[ωB97X-D3(BJ)] gaseous TiF4(OMe2), name: (dimethyl ether)tetrafluorotitanium: ZPE correction = 2.521 eV
[ωB97X-D3(BJ)] gaseous BEt2⁻, singlet, anion of: diethylboron: ZPE correction = 3.539 eV